First-principles data

Formula, Case, Method, Remark, Gibbs energy barrier at 25 °C (largest rise from the reactants or any minimum reached first) [kJ/mol], "Log10 of the Eyring rate per bond in s⁻¹ (25 °C, 1 mol/L of etchant)"
aqueous reaction between HF and SiF₃-C(SiH₃)₃ (a cluster analogue of SiC or SiCO) that breaks the Si–C linkage, "1 M etchant, 3 more waters treated explicitly, associative channel", LC-ωPBE-D3(BJ)/SMD//B3LYP-D4, this method missed its lab check, 142.9, -12.2